Computed values

r2SCAN predicts that a dilute Sn solute in Co10GaB3 [Fm-3m] has an enthalpy of solution of Sn of 0.26 eV, an enthalpy of solution of Sn at saturation of 0.26 eV and a change in supercell volume due to one Sn atom of 4.6 Å^3. r2SCAN predicts that tin dissolved at low concentration in ScHfN2 [R-3m] has an enthalpy of solution of Sn of 3.87 eV, an enthalpy of solution of Sn at saturation of 3.87 eV and a change in supercell volume due to one Sn atom of 1.7 Å^3.